Calculations on Ti2Ge (P4/nmm) with DFT-r2SCAN yield an a-axis lattice constant of 3.697 Å, a lattice constant c of 7.129 Å, a ρ_calc of 5.738 g/cm^3 and an average nearest-neighbor distance of 2.627 Å.
With DFT-r2SCAN, we obtain for Nb2Ta (#12) an a-axis lattice constant of 4.668 Å, a lattice parameter b of 4.661 Å, a lattice constant c of 5.483 Å, a ρ_calc of 11.27 g/cm^3, an average nearest-neighbor distance of 2.849 Å and a β (conventional cell) of 115.1 deg.
With r2SCAN+rVV10, we obtain for ordered ZrSe1.75S0.25 (#8) an a-axis lattice constant of 25.79 Å, a lattice parameter b of 3.777 Å, a lattice constant c of 6.538 Å, a ρ_calc of 5.118 g/cm^3, an average nearest-neighbor distance of 2.658 Å and a β (conventional cell) of 104.6 deg.
With DFT-HSE06, we obtain for BeCN2 (#119) an a-axis lattice constant of 2.976 Å, a lattice constant c of 8.545 Å, a ρ_calc of 2.152 g/cm^3, an average nearest-neighbor distance of 1.351 Å, a smallest first-neighbour distance of beryllium of 1.748 Å and a maximum first-shell bond length around beryllium of 1.748 Å.